Computed values

At the r²SCAN with HSE06 band edges level, Nd on Ca's site in CaMg2N2 in P-3m1 (in the growth that favours it most) (remark: further charges may be stable) shows an energy of defect formation with the Fermi level at the gap centre of 0.16 eV.
At the r²SCAN with HSE06 band edges level, Auᵢ in monoclinic gallium sesquioxide (in the growth that favours it most) (remark: further charges may be stable) shows an energy of defect formation with the Fermi level at the gap centre of 4.28 eV.
At the r²SCAN+rVV10 with HSE06 band edges level, Pb(Tl) in Ge1 Se3 Tl2 in P-1 (site 2i at 0.25 0.18 0.89, in the growth that favours it most) shows an energy of defect formation with the Fermi level at the gap centre of 0.45 eV.
According to r²SCAN with HSE06 band edges, S on Cd's site in Ag4CdSi2S7 in Cc (in the growth that favours it most) (remark: further charges may be stable) has an energy of defect formation with the Fermi level at the gap centre of 0.93 eV.
At the r²SCAN with HSE06 band edges level, interstitial H in InF3 in R-3c (in the growth that favours it most) shows an energy of defect formation with the Fermi level at the gap centre of -0.55 eV.
At the r²SCAN with HSE06 band edges level, N(O) in Al2 B2 Ba1 O7 in R32 (site 18f at 0.03 0.57 0.93, in the growth that favours it most) shows an energy of defect formation with the Fermi level at the gap centre of 2.67 eV.
According to r²SCAN with HSE06 band edges, Caᵢ in CaP₂O₆ (calcium metaphosphate) in Cc (in the growth that favours it most) (remark: further charges may be stable) has an energy of defect formation with the Fermi level at the gap centre of 3.82 eV.
At the r²SCAN+rVV10 with HSE06 band edges level, V(S) in Rb2 S4 Sr1 Th1 in P2/m (site 2m at 0.26 0 0.7, in the growth that favours it most) (remark: further charges may be stable) shows an energy of defect formation with the Fermi level at the gap centre of -0.37 eV.
At the r²SCAN with HSE06 band edges level, Sᵢ in S2 Te1 Zn3 in Cc (in the growth that favours it most) (remark: further charges may be stable) shows an energy of defect formation with the Fermi level at the gap centre of 2.82 eV.
At the r²SCAN with HSE06 band edges level, V(O) in barytocalcite barium calcium carbonate (site 4f at 0.35 0.54 0.11, in the growth that favours it most) shows an energy of defect formation with the Fermi level at the gap centre of 2.03 eV.
According to r²SCAN+rVV10 with HSE06 band edges, V(C) in C₄H₄BrN₂NaO₃ in C2/c (site 8f at 0.21 0.05 0.67, in equilibrium with the phases into which the crystal would decompose) has an energy of defect formation with the Fermi level at the gap centre of 0.61 eV.
According to r²SCAN with HSE06 band edges, V(S) in Cu2 Mg1 S4 Si1 in I-42m (in the growth that favours it most) has an energy of defect formation with the Fermi level at the gap centre of 2.48 eV.
According to r²SCAN with HSE06 band edges, Hᵢ in Cd4 O1 S3 in Pmn2₁ (in the growth that favours it most) has an energy of defect formation with the Fermi level at the gap centre of 0.14 eV.
At the r²SCAN with HSE06 band edges level, Mg on Ag's site in Ag2MgSnS4 in I-4 (site 2a at 0 0 0, in the growth that favours it most) (remark: further charges may be stable) shows an energy of defect formation with the Fermi level at the gap centre of 0.29 eV.
According to r²SCAN with HSE06 band edges, Mg(Y) in yttrium aluminium monoclinic (Y₄Al₂O₉) (site 4e at 0.41 0.63 0.06, in the growth that favours it most) (remark: further charges may be stable) has an energy of defect formation with the Fermi level at the gap centre of 0.67 eV.
According to r²SCAN+rVV10 with HSE06 band edges, I(Se) in Ba2 Se2 Te1 in I4/mmm (in the growth that favours it most) has an energy of defect formation with the Fermi level at the gap centre of 1.21 eV.